{"compound": "hexagonal La2O3", "space_group": "P-3m1", "system": "F on O's site, in its lowest form at each charge", "method": "HSE", "remark": "unreliable, as a carrier is only weakly bound; not checked against measurements", "lowest diagonal component of the elastic dipole tensor in its principal axes, for charge state -1 and a Fermi level at the valence band edge (positive if it swells the crystal) [eV]": 3.6, "middle eigenvalue of the elastic dipole tensor, charge state -1, E_F at the valence band maximum (positive for lattice expansion) [eV]": 8.8, "highest principal component of the elastic dipole tensor, P_max (charge state -1, Fermi level at the valence band maximum, positive for expansion of the host) [eV]": 9.1}
{"compound": "gas-phase reaction PtCp2 + H2O → PtCp(OH) + CpH", "method": "transition-state theory on ωB97M-V//PBE0-D3(BJ)", "remark": "not checked against measurements; the saddle lies below the separated products; the barrier from the reactants' complex may be much higher", "log10(k_obs/s⁻¹) under pseudo-first-order conditions, 100 Pa co-reactant, 200 °C": -4.2, "log10(k_obs/s⁻¹) under pseudo-first-order conditions, 100 Pa co-reactant, 300 °C": -3.1, "log10(k_obs/s⁻¹) under pseudo-first-order conditions, 100 Pa co-reactant, 400 °C": -2.3}
{"compound": "Si substituting for Al at the Σ3 (112)[1-10] symmetric tilt grain boundary in CsCl-type NiAl", "system": "1.24 solute atoms per nm²", "method": "RPBE", "remark": "not checked against measurements", "ΔE_seg, most stable site, referenced to the like site in bulk NiAl (negative for binding) [eV]": -0.11}
{"compound": "gas-phase reaction WOI2 → WOI + I", "method": "PBE0-D3(BJ)", "remark": "not checked against measurements", "ΔH_rxn at 298 K [kJ/mol]": 320.3, "ΔS_reaction (T = 298 K, P = 1 bar) [J/(mol K)]": 132}
{"compound": "a shorted capacitor of polar (Pca21) ZrO2 (001) between V-ended VN(111) electrodes", "system": "8 cation planes thick, rock-salt VN strained to fit the film, abrupt single-domain model, polarization counted from cubic fluorite", "method": "RPBE on r2SCAN+rVV10 geometries", "remark": "not checked against measurements; the electrode is strained by up to 5.0%", "out-of-plane electric field E_z inside the film (negative if antiparallel to P) [MV/cm]": 1.2}
{"compound": "reaction Al(C2H5)* + H* → Al* + C2H6* on Al-terminated γ-TiAl(110)", "method": "RPBE//rev-vdW-DF2", "remark": "this method puts whole depositions too far uphill", "reaction energy with each species adsorbed separately [eV]": 0.69}
{"compound": "cubic GaAs", "space_group": "F-43m, no. 216", "system": "under uniaxial tension along [110], all other stress components relaxed", "method": "r²SCAN", "length of the most stretched Ga–As bond at 27.5% tensile strain [Å]": 2.755, "length of the most stretched Ga–As bond at 30% tensile strain [Å]": 2.786, "length of the most stretched Ga–As bond at 32.5% tensile strain [Å]": 2.808}
{"compound": "fifth transition state in the aqueous cleavage of the Si-N bond of Si(NH2)3-NHSi(NH2)3 (a cluster model of silicon nitride) by HF with H3O⁺", "system": "3 further explicit waters, etchant at 1 mol/L, its parts already together, associative path; at this point: H transfer", "method": "B3LYP-D4/C-PCM", "silicon–nitrogen separation along the bond to the leaving group [Å]": 1.799, "absolute value of the imaginary frequency [cm^-1]": 1049}
{"compound": "Cu", "space_group": "Fm-3m", "system": "Mo-S pair (Mo on Cu's site and S on Cu's site), 108-site supercell, 3.92 Å apart, on lattice sites 3.57 Å apart, sharing no host neighbours", "method": "PBEsol on rescaled r2SCAN geometries", "remark": "the same calculation in r2SCAN missed its lab check on indium's pairs in Cu and Ag; the interaction reaches far, so further shells and periodic images may matter", "E_b (positive if bound) [eV]": -0.146}
{"compound": "AlMe3 adsorbed on bare bixbyite Y2O3(111)", "system": "coverage 0.52 per nm², intact", "method": "r2SCAN+rVV10", "remark": "not checked against measurements", "adsorption energy referenced to ½ (AlMe3)2 [eV]": -2.37}
{"compound": "substitutional fluorine impurity (F_O) in an amorphous oxide of In and Ga in the atomic ratio 2:1", "system": "mean over 3 sites with 3 In around the defect's anion, Fermi level at the conduction band minimum, against ½F2 and ½O2", "method": "HSE", "remark": "a learned potential made the glass; not checked against measurements; some of its traps are shallow in r2SCAN, and may ionise in a larger cell", "E_f (q = -1) [eV]": 1.32}
{"compound": "MoCp(CO)2(NO) adsorbed on Mo(110) precovered with 4.6 H per nm²", "system": "cell cross-section 1.75 nm^2", "method": "RPBE//rev-vdW-DF2", "remark": "the same calculation in rev-vdW-DF2 missed its lab check on clean surfaces", "adsorption energy (negative values indicate binding) [eV]": -3.42}